Calculated properties

Fm-3m ZrC(100)/Pm-3m PrHg(100) stack; r2SCAN+rVV10; ideal work of separation: 2.18 J/m²; smallest cross-interface atomic separation: 2.60 angstrom; contact potential difference: 0.92 eV
Nb(110) on LaScO3(001) (orthorhombic perovskite structure); r2SCAN+rVV10 with HSE06 band edges; n-type Schottky barrier: 1.81 eV
Cmcm TaB(001) on top of Cmce BaB₂Se₆(001); r2SCAN+rVV10 with HSE06 band edges (remark: this method failed a lab check: a barrier's change between two metals on one substrate); n-type Schottky barrier: 0.97 eV; p-type Schottky barrier: 1.62 eV
vertical MoSi₂N₄/SnS heterostructure of monolayers; r2SCAN+rVV10; interlayer binding energy per unit area: 17.68 meV/Å²; d_int: 3.437 angstrom; interface dipole energy: -0.211 eV
Cmcm FeAl6(001) on C2/m AlNbO4(001); r2SCAN+rVV10 (remark: this method failed a lab check: work of separation); ideal work of separation: 1.05 J/m²
P2₁/c As₂Se₃(010)/Fddd Sc₂Te₃(001) stack; r2SCAN+rVV10; ideal work of separation: 0.43 J/m²; smallest cross-interface atomic separation: 2.94 angstrom; interface dipole potential: -0.58 eV
N-terminated ε-Fe2N-structured Ta₂N(0001)–Cu(001) interface; r2SCAN+rVV10; ideal work of separation: 2.10 J/m²; work of adhesion Wad (at most 2γ_metal): 2.10 J/m²; contact angle θ: 88 °; metal–substrate distance: 1.57 angstrom
largely disordered NbSc on amorphous HfSiO4 with 4.5 O/nm² between them; r2SCAN with HSE06 band edges (remark: a learned potential made the glass; doubtful); p-type Schottky barrier: 4.976 eV
Fddd TiGe₂(010)/Fm-3m YSb(100) stack; r2SCAN+rVV10; ideal work of separation: 1.23 J/m²; smallest cross-interface atomic separation: 2.63 angstrom; contact potential difference: 0.49 eV
amorphous Hf0.8Sc0.2O1.9 on InGaSb2; r²SCAN (remark: a learned potential made the glass; this method failed its lab check); ρ (insulator): 7.743 g/cm³; insulator's high-frequency relative permittivity ε∞: 3.948
F-43m CdS(110)/I-42d CdSnAs₂(110) stack; r2SCAN+rVV10; work of separation W_sep: 1.15 J/m²; min. cross-interface atomic distance: 2.54 angstrom; interface dipole energy: 0.22 eV
Fd-3m CoAl2O4(100) on I41/a BaWO4(001); r2SCAN+rVV10 with HSE06 band edges; VBM of CoAl₂O₄ relative to BaWO₄: 2.01 eV; CBM of CoAl₂O₄ relative to BaWO₄: 0.88 eV
Cmcm ZrSi2(010) on Pnma NaMgF3(010); r2SCAN+rVV10 (remark: this method failed a lab check: work of separation); ideal work of separation: 1.21 J/m²
Cu(111) on La2SiO5(−101) (X1 oxyorthosilicate structure); r2SCAN+rVV10 (remark: this method failed a lab check: a work of adhesion's change between two substrates); ideal work of separation: 0.90 J/m²; work of adhesion Wad (at most 2γ_metal): 0.90 J/m²; contact angle θ: 121 °
TiSe on GaN(10-10); r2SCAN with HSE06 band edges (remark: this method failed its lab check); n-type Schottky barrier: 0.66 eV; p-type Schottky barrier: 2.49 eV
Pm-3m LaCd(100)/P4/mmm K₂PtCl₄(111) stack; r2SCAN+rVV10; smallest cross-interface atomic separation: 2.55 angstrom
P-3m1 Ag₂BaS₂(0001)/Pnma MoO₃(100) heterojunction; r2SCAN+rVV10 with HSE06 band edges; VBM of Ag₂BaS₂ relative to MoO₃: 2.57 eV; CBM of Ag₂BaS₂ relative to MoO₃: 1.35 eV
Zr₂Si on AlAs(110); r2SCAN with HSE06 band edges (remark: this method failed its lab check); n-type Schottky barrier: 0.71 eV; p-type Schottky barrier: 1.28 eV
MgCu2 on ZnS(110); r2SCAN with HSE06 band edges (remark: this method failed its lab check); n-type Schottky barrier: 1.39 eV; p-type Schottky barrier: 1.97 eV
BiScO₃/KTaO₃ heterojunction, pseudomorphic on Ba₀.₅Pb₀.₅SnO₃(001); a dielectric-dependent hybrid + SOC (remark: this method failed a lab check: barrier for electrons); CBM of KTaO₃ relative to BiScO₃: -0.295 eV
Pb-terminated tetragonal perovskite-structured PbTiO₃(100)–Ag(111) interface; r2SCAN+rVV10 (remark: this method failed a lab check: a work of adhesion's change between two substrates); ideal work of separation: 0.66 J/m²; work of adhesion Wad (at most 2γ_metal): 0.66 J/m²; contact angle θ: 118 °
P4₂/nmc HfO₂(001) (distorted by relaxation)/Fm-3m TaN(100) stack; r2SCAN+rVV10 (remark: carriers leaked into the film; this method missed its lab check); optical dielectric constant of the film along the surface normal: 4.59
substitutional In on the Ge site at the GeO₂/Ge(001) interface, areal density 1.55 × 10¹⁴ cm⁻²; r²SCAN (remark: a nearly equal site gives another shift; energies inside the insulator are largely the cost of charging the slab; a lone dopant may differ; an idealized interface; this method failed its lab check); substitutional impurity energy on the germanium site in the bulk region of GeO₂, referenced to the principal interface site: 2.11 eV
a-Lu₂Zr₂O₇ on a SiGe substrate; r²SCAN (remark: a learned potential made the glass; this method failed its lab check); ρ (insulator): 7.230 g/cm³; insulator's high-frequency relative permittivity ε∞: 4.061